Compound & Case & Method & Remark & C_Q (e²qQ/h) of ¹⁷O [MHz] \\
\hline
InGaZnO₄ (amorphous, low density, 5.53 g/cm³) & O atom (bonded to 2 In and 1 Ga; 2.77 Å from the defect) at an O vacancy (charge +2; the missing O was bonded to 1 In and 2 Ga; nearest metals In at 2.1 Å, Ga at 2.6 Å, Ga at 2.6 Å, In at 3.3 Å and Zn at 3.4 Å) & LAK on r²SCAN geometries & such values missed their lab check; a learned potential made the glass & 5.30 \\